A neutral chromium-on-iron antisite defect in CrFeB4 (space group P-6m2) (relative to the pure elements, supercell of 24 atoms) was studied in DFT-PBE (remark: doubtful: it includes the strain energy of another functional's geometry), where its ΔEf equals 0.05 eV. A (010) surface slab of ordered CaSn0.5Ge0.5 (about 9 Å thick, orientation given in the ordered crystal's axes, with barium in place of the outermost calcium) was studied in DFT-PBEsol, where its D(E) averaged from about 0.2 eV below to about 0.2 eV above EF equals 0.656 states/eV per atom. Within PET-MAD-S 1.6 (machine-learned potential), Sr substituting for Rb in RbCsPtI6 (space group F-43m) (1 in 4) is found to have a substitution energy E_sub of -1.57 eV. ScInAlBP4 (space group Cm) was studied in DFT-PBE (remark: doubtful: it includes the strain energy of another functional's geometry), where its In2AlBP4–Sc2AlBP4 mixing energy (Cm endmembers as reference) equals 1.378 meV/atom. Within HSE03, an antimony dopant on a sulfur site in a sheet of MoS2 (with 4.17% antimony) (remark: doubtful: the k-mesh, or the interpolation on it, may be too coarse) is found to have a theoretical widest gap in the density of states around EF of 1.505 eV and a theoretical ε(lowest unoccupied) − ε(highest occupied) of 0.235 eV. Within DFT (LDA), the (11-20) surface of ordered Sn0.5Si0.5C (space group R3m) (film thickness 5.0 Å) is found to have an E_vac − E_CBM of 4.90 eV. The (110) surface of L10 NiFe (space group P4/mmm) (7.0 Å film) was studied in DFT (LDA), where its D(E) averaged from about 0.2 eV below to about 0.2 eV above EF equals 1.125 states/eV per atom, its spin polarization ratio near the Fermi energy equals -57.29 % and its highest spin magnetic moment among all atomic sites equals 2.812 μB. Within DFT (r2SCAN), C40 TaSi2 (space group P6222) (remark: doubtful: it includes the strain energy of another functional's geometry) is found to have an E_form of -0.45 eV per atom. Experimentally, it has a formation enthalpy of -28 kcal/mol, or -0.405 eV/atom (approximate value). CoNiAl2 (space group P21) was studied in PET-OMat-S (machine-learned potential), where its bulk modulus B0 equals 154 GPa. Within r²SCAN+D3(BJ), a neutral S interstitial in Mo2S3Te (space group P3m1) (24-atom cell) is found to have a theoretical ε(lowest unoccupied) − ε(highest occupied) of 0.000 eV. Within SevenNet-l3i5 (machine-learned potential), SnCa3Hf4O12 (space group Im-3) is found to have a GH of 83.29 GPa, a VRH-averaged elastic modulus E of 214.3 GPa, an elastic stiffness constant C11 of 287.1 GPa, an elastic stiffness constant C12 of 107.1 GPa, an elastic stiffness constant C44 of 79.10 GPa and a largest normal-mode wavenumber at the simulation cell's Brillouin-zone center of 739.8 1/cm. Within DFT (r2SCAN), ordered Si2Ge0.5Sn0.5C (space group Pm) is found to have an atomic volume of 16.4 Å3/atom.